Calculated properties

Calculations on the indium gallium aluminum phosphide In3GaAl2P6 (space group C222, No. 21) with rSCAN (remark: doubtful) yield an average electron effective mass of 0.19 m₀.
With rev-vdW-DF2, we obtain for Ga2Te5 (space group Cmc21) (remark: doubtful) an average electron effective mass of 0.21 m₀.
Calculations on W2Se3Te (space group P2/m, No. 10) with r2SCAN+D3(BJ) yield an average electron effective mass of 0.50 m₀.
Calculations on Ge3Se2O4 (space group P1, No. 1) with r2SCAN yield an average electron effective mass of 0.36 m₀.
With LDA, we obtain for Ge2SSe (space group Pmc21) an average electron effective mass of 0.17 m₀.
With HSE06, we obtain for CaPb2SnTe2S2 (space group P2/m) (remark: doubtful) an average electron effective mass of 0.19 m₀.
With optB86b-vdW, we obtain for the potassium iridium sulfide KIrS2 (space group R3m, No. 160) an average electron effective mass of 0.42 m₀.
Calculations on CsIF6 (space group R-3, No. 148) with r2SCAN+SOC (remark: doubtful) yield an average electron effective mass of 3.88 m₀.
With r2SCAN, we obtain for Al5P2AsSb2 (space group Imm2, No. 44) an average electron effective mass of 0.34 m₀.
With PBEsol, we obtain for the barium strontium niobium oxide BaSrNb4O12 (space group P2/m, No. 10) an average electron effective mass of 0.79 m₀.
Calculations on LaScO3 (space group P-6m2) with LDA yield an average electron effective mass of 0.52 m₀.
Calculations on Sr2ZnNBi (space group P21/m) with r2SCAN+D3(BJ)-ATM yield an average electron effective mass of 0.64 m₀.